DFT results

crystal  system  functional  result
CaF2 (calcium fluoride)  slab cut parallel to the (111) plane, film thickness ~9 Å  LDA  E_vac − E_CBM 1.48 eV
rutile chromium dioxide(001) slab  film 7.2 angstroms in thickness  PBE  largest single-site spin moment (m_max) 2.667 μB